{"formula": "Sr2Bi2O2Te3", "sg": "C2/m", "case": "T = 300 K", "xc": "r2SCAN+rVV10", "50% thermal conductivity accumulation frequency [cm⁻¹]": 36, "90% thermal conductivity accumulation frequency [cm⁻¹]": 120}
{"formula": "SiSeS", "sg": "Cmmm", "case": "T = 600 K", "xc": "r2SCAN+rVV10", "50% thermal conductivity accumulation frequency [cm⁻¹]": 92, "90% thermal conductivity accumulation frequency [cm⁻¹]": 370}
{"formula": "HfCoAs", "sg": "F-43m", "case": "at 300 K", "xc": "r2SCAN", "50% thermal conductivity accumulation frequency [cm⁻¹]": 73, "90% thermal conductivity accumulation frequency [cm⁻¹]": 192}
{"formula": "YHSe", "sg": "P-6m2", "case": "T = 600 K", "xc": "r2SCAN", "50% thermal conductivity accumulation frequency [cm⁻¹]": 114, "90% thermal conductivity accumulation frequency [cm⁻¹]": 160}
{"formula": "AgMgP2O7", "sg": "C2", "case": "T = 300 K", "xc": "r2SCAN", "50% thermal conductivity accumulation frequency [cm⁻¹]": 78, "90% thermal conductivity accumulation frequency [cm⁻¹]": 245}
{"formula": "Ca2ZnPN", "sg": "P21/m", "case": "T = 600 K", "xc": "r2SCAN", "50% thermal conductivity accumulation frequency [cm⁻¹]": 64, "90% thermal conductivity accumulation frequency [cm⁻¹]": 177}
{"formula": "MgAl2Te4", "sg": "I-42m", "case": "T = 600 K", "xc": "r2SCAN+rVV10", "50% thermal conductivity accumulation frequency [cm⁻¹]": 41, "90% thermal conductivity accumulation frequency [cm⁻¹]": 82}
{"formula": "In2SnO5", "sg": "Cmcm", "case": "T = 300 K", "xc": "r2SCAN", "50% thermal conductivity accumulation frequency [cm⁻¹]": 61, "90% thermal conductivity accumulation frequency [cm⁻¹]": 186}
{"formula": "indium(III) chloride", "sg": "C2/m", "case": "T = 600 K", "xc": "r2SCAN+rVV10", "50% thermal conductivity accumulation frequency [cm⁻¹]": 36, "90% thermal conductivity accumulation frequency [cm⁻¹]": 109}
{"formula": "ilmenite-type magnesium metastannate", "sg": "R-3", "case": "T = 600 K", "xc": "r2SCAN", "50% thermal conductivity accumulation frequency [cm⁻¹]": 74, "90% thermal conductivity accumulation frequency [cm⁻¹]": 239}
{"formula": "manganese(III) arsenate", "sg": "P21/c", "case": "T = 600 K", "xc": "r2SCAN+U", "50% thermal conductivity accumulation frequency [cm⁻¹]": 73, "90% thermal conductivity accumulation frequency [cm⁻¹]": 349}
{"formula": "Zn4MnOS4", "sg": "Cm", "case": "at 600 K", "xc": "r2SCAN", "50% thermal conductivity accumulation frequency [cm⁻¹]": 46, "90% thermal conductivity accumulation frequency [cm⁻¹]": 101}
{"formula": "BaLa2CoS5", "sg": "I4/mcm", "case": "T = 300 K", "xc": "r2SCAN", "50% thermal conductivity accumulation frequency [cm⁻¹]": 40, "90% thermal conductivity accumulation frequency [cm⁻¹]": 133}
{"formula": "NASICON-type RbTi2(PO4)3", "case": "T = 600 K", "xc": "r2SCAN", "50% thermal conductivity accumulation frequency [cm⁻¹]": 157, "90% thermal conductivity accumulation frequency [cm⁻¹]": 411}
{"formula": "NbPt2", "sg": "Immm", "case": "T = 600 K", "xc": "r2SCAN", "50% thermal conductivity accumulation frequency [cm⁻¹]": 81, "90% thermal conductivity accumulation frequency [cm⁻¹]": 185}
{"formula": "Sr6HoSc(BO3)6", "sg": "R-3", "case": "T = 600 K", "xc": "r2SCAN", "50% thermal conductivity accumulation frequency [cm⁻¹]": 51, "90% thermal conductivity accumulation frequency [cm⁻¹]": 237}
{"formula": "ZnMnAl4Se8", "sg": "C2", "case": "T = 300 K", "xc": "r2SCAN", "50% thermal conductivity accumulation frequency [cm⁻¹]": 39, "90% thermal conductivity accumulation frequency [cm⁻¹]": 80}
{"formula": "LiCrSnS4", "sg": "Imma", "case": "T = 600 K", "xc": "r2SCAN", "50% thermal conductivity accumulation frequency [cm⁻¹]": 51, "90% thermal conductivity accumulation frequency [cm⁻¹]": 152}
{"formula": "BaAs2O6", "sg": "C2/c", "case": "T = 600 K", "xc": "r2SCAN", "50% thermal conductivity accumulation frequency [cm⁻¹]": 64, "90% thermal conductivity accumulation frequency [cm⁻¹]": 357}
{"formula": "K2GeAs2", "sg": "Ibam", "case": "T = 300 K", "xc": "r2SCAN+rVV10", "50% thermal conductivity accumulation frequency [cm⁻¹]": 37, "90% thermal conductivity accumulation frequency [cm⁻¹]": 143}
{"formula": "CdZn2S3", "sg": "Cc", "case": "T = 600 K", "xc": "r2SCAN", "50% thermal conductivity accumulation frequency [cm⁻¹]": 37, "90% thermal conductivity accumulation frequency [cm⁻¹]": 87}
{"formula": "calcium metavanadate", "sg": "C2/m", "case": "T = 300 K", "xc": "r2SCAN", "50% thermal conductivity accumulation frequency [cm⁻¹]": 78, "90% thermal conductivity accumulation frequency [cm⁻¹]": 383}
{"formula": "Sm3Cu3Sb4", "sg": "I-43d", "case": "T = 300 K", "xc": "r2SCAN", "50% thermal conductivity accumulation frequency [cm⁻¹]": 42, "90% thermal conductivity accumulation frequency [cm⁻¹]": 118}
{"formula": "TiO2-II", "sg": "Pbcn", "case": "at 300 K", "xc": "r2SCAN", "50% thermal conductivity accumulation frequency [cm⁻¹]": 105, "90% thermal conductivity accumulation frequency [cm⁻¹]": 317}